Computed values

junction between InxGa1−xN (x = 0.125) and AlxGa1−xN (x = 0.5625), (0001) orientation, at the in-plane lattice constant of GaN / HSE06 + spin-orbit coupling (remark: this method failed a lab check: barrier for holes) / VBO (In0.125Ga0.875N − Al0.5625Ga0.4375N): 0.458 eV
junction between AgTaO3 and KxNa1−xNbO3 (x = 0.5), (001) orientation, at the in-plane lattice constant of SrTiO3 / a dielectric-dependent hybrid + spin-orbit coupling / VBO (AgTaO3 − K0.5Na0.5NbO3): 0.564 eV / theoretical energy gap of AgTaO3: 3.285 eV / theoretical energy gap of K0.5Na0.5NbO3: 3.110 eV